First-principles data

We ran r2SCAN+SOC on SiV$_6$W (Pm-3, cubic) and found that its near-Fermi-level density of states (DOS, window half-width ≈ 0.4 eV) is 0.879 states/eV per atom.

We ran PBEsol on Au$_6$CoMnPd (Cm, monoclinic) and found that its near-Fermi-level density of states (DOS, window half-width ≈ 0.4 eV) is 0.679 states/eV per atom, its DOS spin polarization near E$_F$ is -55.42 %, its Hill shear modulus is 42.70 GPa, its Young's modulus E in the Hill approximation is 118.4 GPa, its highest Γ-point phonon frequency of the simulation cell is 191.8 cm-1 and its largest local magnetic moment (spin contribution) is 4.010 μB.

We ran r2SCAN on a neutral Al monovacancy (V$_\text{Al}$) in AlAu$_3$Ba$_4$ (Pmm2, orthorhombic) (periodic cell with 32 atoms) and found that its near-Fermi-level density of states (DOS, window half-width ≈ 0.4 eV) is 0.786 states/eV per atom.

We ran HSEsol on a neutral Hf monovacancy (V$_\text{Hf}$) in CuHfInO$_4$ (Pmc2$_1$, orthorhombic) (periodic cell with 28 atoms) and found that its near-Fermi-level density of states (DOS, window half-width ≈ 0.4 eV) is 0.041 states/eV per atom.

When a neutral Sn antisite on the Ca site (Sn$_\text{Ca}$) (site 2 of 2) in Ca$_3$LaSn$_{12}$ (P4/mmm, tetragonal) (periodic cell with 32 atoms) is calculated with PBEsol, the near-Fermi-level density of states (DOS, window half-width ≈ 0.4 eV) is 0.460 states/eV per atom.

We ran optB86b-vdW on a neutral Rh monovacancy (V$_\text{Rh}$) (site 2 of 3) in As$_3$InRh$_4$Sr$_2$ (P-4m2, tetragonal) (periodic cell with 30 atoms) and found that its near-Fermi-level density of states (DOS, window half-width ≈ 0.4 eV) is 0.612 states/eV per atom.

We ran rMS-RPBEl on B$_4$HfNb$_2$ (Immm, orthorhombic) and found that its near-Fermi-level density of states (DOS, window half-width ≈ 0.4 eV) is 0.175 states/eV per atom.

When Ti7Cu3Al4 (P4mm) is calculated with LDA, the near-Fermi-level density of states (DOS, window half-width ≈ 0.4 eV) is 0.979 states/eV per atom.

When a neutral Mg monovacancy (V$_\text{Mg}$) in AlMgZr$_2$ (I4/mmm, tetragonal) (periodic cell with 32 atoms) is calculated with HSE06, the near-Fermi-level density of states (DOS, window half-width ≈ 0.4 eV) is 0.694 states/eV per atom.

When Al$_6$CuPt$_3$ (P3m1, trigonal) is calculated with HSE06, the near-Fermi-level density of states (DOS, window half-width ≈ 0.4 eV) is 0.154 states/eV per atom.

We ran optB88-vdW on TaNi (P4/nmm) and found that its near-Fermi-level density of states (DOS, window half-width ≈ 0.4 eV) is 0.564 states/eV per atom.

We ran r2SCAN on a neutral Cr monovacancy (v$_\text{Cr}$) (next to 8 Cr) in Cr$_3$V (P4/mmm, tetragonal) (periodic cell with 32 atoms) and found that its near-Fermi-level density of states (DOS, window half-width ≈ 0.4 eV) is 0.742 states/eV per atom.